## monoclinic ZrVO4 in P2/c, No. 13, (010) surface, on: anion, u: V 0
r²SCAN+U with 0 eV on V results
E_ads(H) on an anion: -0.55 eV

## monoclinic Ni2V4O9 in Cc, No. 9, (010) surface, on: anion, u: V 2
r²SCAN+U with 2 eV on V results
E_ads(H) on an anion: -1.29 eV

## triclinic NaNd(SO4)2 in P-1, No. 2, (001) surface, on: anion
r²SCAN results
E_ads(H) on an anion: 2.72 eV

## monoclinic Ti2VO4 in C2/m, No. 12, (31-1) surface, on: anion, u: Ti 0
r²SCAN+U with 0 eV on Ti results
E_ads(H) on an anion: 0.96 eV

## AlVO3 in R3c, (11-20) surface, on: anion
r²SCAN+U results
E_ads(H) on an anion: -0.19 eV

## tetragonal K2NpO4 in I4/mmm, No. 139, (001) surface
r²SCAN results
E_ads(H) on an anion: -0.03 eV

## orthorhombic YVO3, (100) surface, on: anion
r²SCAN+U results
E_ads(H) on an anion: 0.04 eV

## monoclinic Ca2Mn3O8 in C2/m, No. 12, (31-1) surface
r²SCAN results
E_ads(H) on an anion: -1.24 eV

## tetragonal K3VO4 (potassium orthovanadate) in I-42m, No. 121, (101) surface
r²SCAN results
E_ads(H) on an anion: 0.83 eV

## orthorhombic Ba2Ti5O9 in Pmm2, No. 25, (010) surface
r²SCAN+U results
E_ads(H) on an anion: 0.27 eV

## Fe4Ga2O9 in Cc, (010) surface, on: anion
r²SCAN+U results
E_ads(H) on an anion: -1.33 eV

## tetragonal Sn2GeO6 in P42/mnm, No. 136, (110) surface, on: anion
r²SCAN results
E_ads(H) on an anion: -1.05 eV

## zinc-blende cobalt(II) oxide in F-43m, No. 216, (110) surface
r²SCAN+U results
E_ads(H) on an anion: 0.09 eV

## trigonal Sc2MoO6 in P321, No. 150, (11-20) surface, on: anion
r²SCAN results
E_ads(H) on an anion: -0.48 eV

## β′-MoO3 in P21/c, (001) surface, on: anion, u: Mo 4
r²SCAN+U with 4 eV on Mo results
E_ads(H) on an anion: -1.18 eV

## monoclinic FeTiO3 (iron(II) titanate) in Cc, No. 9, (010) surface
r²SCAN+U results
E_ads(H) on an anion: -0.21 eV